Simulation summary

Sn₃RhMn₂ [Cmmm] / DFT-r2SCAN / D_calc: 7.85 g/cm³ / energy above the lowest-energy combination of other phases: -10 meV/atom / atomization energy per atom: 3.83 eV atom⁻¹ / density of states at the Fermi level: 0.37 per eV per atom
TaZr₃ScC₅ [R3m] / DFT-r2SCAN / D_calc: 7.38 g/cm³ / energy above the lowest-energy combination of other phases: 77 meV/atom / atomization energy per atom: 7.57 eV atom⁻¹ / density of states at the Fermi level: 0.15 per eV per atom
In₂CdGeN₄ [I4̄2m] / DFT-r2SCAN / D_calc: 6.83 g/cm³ / energy above the lowest-energy combination of other phases: 13 meV/atom / atomization energy per atom: 3.70 eV atom⁻¹
Zn5In2Te8 [I-4m2] / r2SCAN+rVV10 / D_calc: 5.70 g/cm³ / energy above the lowest-energy combination of other phases: 10 meV/atom / atomization energy per atom: 2.74 eV atom⁻¹
ordered Ga₀.₅Al₀.₅P [P4̄m2] / DFT-r2SCAN / D_calc: 3.22 g/cm³ / energy above the lowest-energy combination of other phases: 4 meV/atom / atomization energy per atom: 3.93 eV atom⁻¹
AgZn2InTe4 [I-42m] / r2SCAN+rVV10 / D_calc: 5.83 g/cm³ / energy above the lowest-energy combination of other phases: 10 meV/atom / atomization energy per atom: 2.80 eV atom⁻¹
CsBiGeS4 [P21/c] / r2SCAN+rVV10 / D_calc: 4.55 g/cm³ / energy above the lowest-energy combination of other phases: -20 meV/atom / atomization energy per atom: 3.61 eV atom⁻¹; vs experiment: CsBiGeS4 (monoclinic): density 4.482 g/cm³ (153 K, calculated from X-ray cell)
ZnDyAsO [P4/nmm] / DFT-r2SCAN / D_calc: 7.75 g/cm³ / energy above the lowest-energy combination of other phases: -36 meV/atom
dimorphite (tetraarsenic trisulfide) [Pnma] / r2SCAN+rVV10 / D_calc: 3.60 g/cm³ / energy above the lowest-energy combination of other phases: 14 meV/atom / atomization energy per atom: 3.19 eV atom⁻¹; vs experiment: density 3.6 g/cm³ (dimorphite (II), synthetic)
B27 titanium monosilicide / DFT-r2SCAN / D_calc: 4.28 g/cm³ / energy above the lowest-energy combination of other phases: -45 meV/atom / atomization energy per atom: 5.46 eV atom⁻¹ / density of states at the Fermi level: 0.24 per eV per atom; vs experiment: density 4.34 g/cm³ (orthorhombic, printed as specific gravity)
Nb₄O₅ [Cmmm] / DFT-r2SCAN / D_calc: 6.76 g/cm³ / energy above the lowest-energy combination of other phases: 32 meV/atom / atomization energy per atom: 6.81 eV atom⁻¹ / density of states at the Fermi level: 0.24 per eV per atom
InRuY₄ [F4̄3m] / DFT-r2SCAN / D_calc: 5.97 g/cm³ / energy above the lowest-energy combination of other phases: 5 meV/atom / atomization energy per atom: 4.63 eV atom⁻¹ / density of states at the Fermi level: 0.75 per eV per atom
SrS₂ (strontium disulfide) [I4/mcm] / r2SCAN+rVV10 / D_calc: 3.55 g/cm³ / energy above the lowest-energy combination of other phases: 4 meV/atom / atomization energy per atom: 4.35 eV atom⁻¹
V7W [R-3m] / DFT-r2SCAN / D_calc: 8.19 g/cm³ / energy above the lowest-energy combination of other phases: 9 meV/atom / atomization energy per atom: 5.11 eV atom⁻¹ / density of states at the Fermi level: 1.18 per eV per atom
ordered HgTe₀.₈S₀.₂ [I4̄] / r2SCAN+rVV10 / D_calc: 7.85 g/cm³ / energy above the lowest-energy combination of other phases: 17 meV/atom / atomization energy per atom: 1.84 eV atom⁻¹ / density of states at the Fermi level: 0.00 per eV per atom
In₄MgSc₃ [I4/mmm] / DFT-r2SCAN / D_calc: 5.80 g/cm³ / energy above the lowest-energy combination of other phases: 23 meV/atom / atomization energy per atom: 3.40 eV atom⁻¹ / density of states at the Fermi level: 0.47 per eV per atom
Cu₃TaTe₄ (copper tantalum telluride) [P4̄3m] / r2SCAN+rVV10 / D_calc: 7.11 g/cm³ / energy above the lowest-energy combination of other phases: -72 meV/atom / atomization energy per atom: 4.11 eV atom⁻¹
corundum-type gallium(III) oxide, spin-unpolarized / DFT-r2SCAN / D_calc: 6.46 g/cm³ / atomization energy per atom: 4.91 eV atom⁻¹; vs experiment: Ga2O3 (α (corundum), R-3c): density 6.4762 g/cm³ (297 K, X-ray density); Ga2O3 (β, monoclinic, C2/m): cohesive energy 4.9031 eV per atom (0 K)
BaNiF₆ (barium hexafluoronickelate(IV)) [R3̄m] / r2SCAN+U / D_calc: 4.78 g/cm³ / energy above the lowest-energy combination of other phases: -99 meV/atom
SnCo₈ [I4/mmm] / DFT-r2SCAN / D_calc: 9.19 g/cm³ / energy above the lowest-energy combination of other phases: 96 meV/atom / atomization energy per atom: 4.47 eV atom⁻¹ / density of states at the Fermi level: 0.53 per eV per atom
BeZnSi2As4 [I-4] / r2SCAN+rVV10 / D_calc: 4.47 g/cm³ / energy above the lowest-energy combination of other phases: 10 meV/atom / atomization energy per atom: 3.70 eV atom⁻¹
TiSe₂ (titanium diselenide) [Fd3̄m] / DFT-r2SCAN / D_calc: 5.04 g/cm³ / energy above the lowest-energy combination of other phases: 21 meV/atom / atomization energy per atom: 4.52 eV atom⁻¹ / density of states at the Fermi level: 0.04 per eV per atom; vs experiment: TiSe2 (P-3m1): cohesive energy 4.49 eV per atom (heats of formation); TiSe2 (hexagonal, P-3m1): density 5.26 g/cm³
CdAlON [Pca21] / DFT-r2SCAN / D_calc: 5.53 g/cm³ / energy above the lowest-energy combination of other phases: 182 meV/atom / atomization energy per atom: 4.54 eV atom⁻¹
InBiO₄ [P2/c] / DFT-r2SCAN / D_calc: 8.21 g/cm³ / energy above the lowest-energy combination of other phases: 31 meV/atom / atomization energy per atom: 3.94 eV atom⁻¹